Computed values

Within GGA-PBEsol, a tantalum adatom on palladium (111) is found to have a nearest-neighbor Pd distance at the lowest-energy site of 2.31 Å, a perpendicular height over the clean surface's highest atom, in the most favorable site of 1.55 Å, a net atomic charge from Bader analysis at the most stable site of 1.18 e, an unsigned Hirshfeld spin moment of the adatom in its ground-state adsorption site of 0.00 μ_B and an E_hcp − E_fcc of -0.044 eV.